Compound & Space group & Functional & Remark & Result \\
\hline
Gd3CuO6 & P-1 & HSE06 & - & calculated E$_{g}$ (direct) 2.50 eV \\
CsNdS2 & R-3m & HSE06 & 4f levels left out & calculated E$_{g}$ (direct) 3.42 eV \\
Ag$_{4}$GaIr$_{3}$(SO$_{4}$)$_{8}$ & P$\bar{1}$ & r2SCANh & - & cell volume per atom 12.5 Å³/atom \\
MgZrAg & P4/nmm & r2SCAN & - & cell volume per atom 20.4 Å³/atom \\